{"compound": "Ag1 In1 Mg2 S4", "space_group": "Fmm2, #42", "method": "MN12-SX", "calculated VBM–CBM gap [eV]": 2.7}
{"compound": "Te2As2S", "space_group": "R-3m", "system": "sheet, 3 layers", "method": "LDA", "valence band maximum below the vacuum level [eV]": 4.9}